First-principles data

Q: What does PBEsol on HSE06 geometries give for an Os-for-Ga substitution (Os<sub>Ga</sub>) in InGaZnO<sub>4</sub> in P2/m (Ga and Zn ordered in rows, charge +2, spin 1/2, about Cs symmetry, nucleus: Os with 5 O at 1.82 to 2.06 Å, part of the defect and with the most spin) (remark: transition-metal guests' couplings missed their lab check; the orbital term is left out, and may be large; the isotropic part lacks core polarization)?
A: The b(¹⁸⁹Os) (with A∥ = a + 2b) is -74.9 MHz.